the gas-phase reaction Li(dmamp) → Li + dmamp (dmamp: 1-dimethylamino-2-methyl-2-propoxo) was studied in PBE0-D3(BJ), where its r(Li-O), leaving ligand, reactant geometry equals 1.688 Å, its r(Li-N), leaving ligand, reactant geometry equals 2.018 Å, its total Wiberg-Mayer bond order to the leaving ligand equals 0.29, its total Bader charge of the departing ligand in the reactant complex equals -0.90 e and its De to unrelaxed fragments equals 430 kJ mol⁻¹.
the gas-phase reaction Li(acac) → Li + acac (acac: acetylacetonato) was studied in PBE0-D3(BJ), where its r(Li-O), leaving ligand, reactant geometry equals 1.772 Å, its total Wiberg-Mayer bond order to the leaving ligand equals 0.26, its total Bader charge of the departing ligand in the reactant complex equals -0.91 e and its De to unrelaxed fragments equals 526 kJ mol⁻¹.
the gas-phase reaction Li(OMe) → Li + OMe was studied in PBE0-D3(BJ), where its r(Li-O), leaving ligand, reactant geometry equals 1.580 Å, its total Wiberg-Mayer bond order to the leaving ligand equals 0.26, its relaxed bond stiffness (inverse compliance) of the bond being cleaved equals 263 N/m, its total Bader charge of the departing ligand in the reactant complex equals -0.90 e and its De to unrelaxed fragments equals 358 kJ mol⁻¹.